First-principles data

Q: What does HSE give for the Ti2NbPd8 (001) surface [C2/m] (6.0 Å thin film)?
A: The N(E) within ~0.2 eV of EF is 0.474 states/eV per atom.

Task: estimate the BLYP result for a (10-10) surface slab of Mg3Y3Ir2Au (~13 Å thick, indexed on the ordered crystal's axes, outermost Y replaced by Sc).
Answer: N(E) within ~0.2 eV of EF 0.627 states/eV per atom